According to r2SCAN meta-GGA, tetragonal In1 Mn2 Sb1 Te1 (I4mm, tetragonal) has a max. atomic moment of 4.15 μ_B, a saturation magnetisation μ_0M_s of 0.00 T and an energy gain of the FM state over the most stable alternative spin configuration of -326.6 meV per magnetic atom.
At the r2SCAN+rVV10 level, orthorhombic Br2 F2 K2 Pd1 (Cmmm, orthorhombic) shows a ρ of 3.91 g/cm^3, an energy above the convex hull of competing phases of 24 meV atom⁻¹ and an E_coh of 3.42 eV/atom.
At the r2SCAN meta-GGA level, Ga2Te5 (I4/m) (no spin) shows a shear modulus G of 18 GPa and a modulus of elasticity of 40 GPa.
At the r2SCAN meta-GGA level, orthorhombic CeCoGe₂ (cerium cobalt germanide) (Cmcm, orthorhombic) shows a ρ of 7.72 g/cm^3, an energy above the convex hull of competing phases of -19 meV atom⁻¹, an E_coh of 4.75 eV/atom and a Fermi-level density of states of 0.83 per eV per atom.